* amorphous InGaZnO4 of low density (5.53 g/cm³), O atom (bonded to 1 In, 1 Ga and 1 Zn at 1.86 to 2.11 Å), defect-free, quenched sample 7: LAK on r2SCAN geometries (remark: such values missed their lab check; a learned potential made the glass) C_Q(¹⁷O) 4.05 MHz